## excess V atom in non-crystalline Ti₄₂Si₈N₅₀, relaxed from the largest voids, mean over sites
r²SCAN results
remark: a learned potential made the glass
Bader charge of V (at rest): 1.14 e
Bader volume of V (at rest): 11.0 Å³
magnetic moment of V (at rest): 0.6 μB
distance from V to its nearest atom (at rest): 1.97 Å

## Al₃Ni₂ (space group #164), substitutional vanadium on the Ni site
r²SCAN results
Bader charge of V: -0.25 e
magnetic moment of V: 2.34 μB
relaxation volume: 10.1 Å³
shortest V-Al distance: 2.49 Å
shortest V-Ni distance: 2.69 Å

## one V atom on free-standing monolayer 1H-MoTe2 with one Te vacancy in the upper face, where it lands from above
r2SCAN+rVV10 results
Bader charge of V: 0.77 e
Hirshfeld moment of V: 1.92 μB
net spin moment: 1 μB
shortest V-Mo distance: 2.57 Å